Simulation summary

Rb5LiNiSi2O8 (space group C2/c) by r²SCAN+U => constant-volume specific heat capacity at 298 K 0.480 J/(g K)
tetragonal Cu2BeSiSe4 (space group I-42m, tetragonal) by r²SCAN => constant-volume specific heat capacity at 298 K 0.374 J/(g K)
rhombohedral Mg2InCr3S8 (space group R-3m, rhombohedral) by r²SCAN => constant-volume specific heat capacity at 298 K 0.535 J/(g K)
MgTe6O13 (space group R-3) by r²SCAN => constant-volume specific heat capacity at 298 K 0.393 J/(g K)
tetragonal CdZnSi2As4 (space group I-4, tetragonal) by r²SCAN => constant-volume specific heat capacity at 298 K 0.338 J/(g K)
Cs3AlO3 (space group P21/c) by r²SCAN => constant-volume specific heat capacity at 298 K 0.311 J/(g K)
monoclinic Na3Cd2SbO6 (space group C2/m, monoclinic) by r²SCAN => constant-volume specific heat capacity at 298 K 0.484 J/(g K)
rhombohedral molybdenum dioxide (MoO2) (space group R3m, rhombohedral) by r²SCAN+U+rVV10 => constant-volume specific heat capacity at 298 K 0.394 J/(g K)
tetragonal AgCd2GaTe4 (space group I-42m, tetragonal) by r²SCAN+rVV10 => constant-volume specific heat capacity at 298 K 0.212 J/(g K)
orthorhombic ZnBeSe2 (space group Pmn2_1, orthorhombic) by r²SCAN => constant-volume specific heat capacity at 298 K 0.377 J/(g K)
hexagonal Cs6PbS4 (space group P6_3mc, hexagonal) by r²SCAN+rVV10 => constant-volume specific heat capacity at 298 K 0.237 J/(g K)
CuRhF6 (space group R-3) by r²SCAN => constant-volume specific heat capacity at 298 K 0.580 J/(g K)
hexagonal Tb3CuSnS7 (space group P6_3, hexagonal) by r²SCAN => constant-volume specific heat capacity at 298 K 0.311 J/(g K)
Rb2U2O7 (space group P21/c) by r²SCAN => constant-volume specific heat capacity at 298 K 0.300 J/(g K)
orthorhombic LiLa4NiO8 (space group Cmmm, orthorhombic) by r²SCAN+U => constant-volume specific heat capacity at 298 K 0.383 J/(g K)
triclinic UH12C8O6 (space group P-1, triclinic) by r²SCAN+rVV10 => constant-volume specific heat capacity at 298 K 0.594 J/(g K)
cubic rubidium hexafluoronickelate(IV) (Rb2NiF6) (space group Fm-3m, cubic) by r²SCAN+U => constant-volume specific heat capacity at 298 K 0.544 J/(g K)
BaLa2MnS5 (space group I4/mcm) by r²SCAN => constant-volume specific heat capacity at 298 K 0.333 J/(g K)
monoclinic Ba2SrCaS4 (space group P2/m, monoclinic) by r²SCAN+rVV10 => constant-volume specific heat capacity at 298 K 0.357 J/(g K)
Ca5Si2N6 (space group C2/c) by r²SCAN => constant-volume specific heat capacity at 298 K 0.700 J/(g K)
Cu4CoGe2S7 (space group C2) by r²SCAN => constant-volume specific heat capacity at 298 K 0.460 J/(g K)
rhombohedral Sr2CuO2Cl (space group R-3m, rhombohedral) by r²SCAN => constant-volume specific heat capacity at 298 K 0.428 J/(g K)
cubic cesium hexafluorogermanate (Cs2GeF6) (space group Fm-3m, cubic) by r²SCAN => constant-volume specific heat capacity at 298 K 0.421 J/(g K)
monoclinic MnHC2O3 (space group P2_1/c, monoclinic) by r²SCAN => constant-volume specific heat capacity at 298 K 0.797 J/(g K)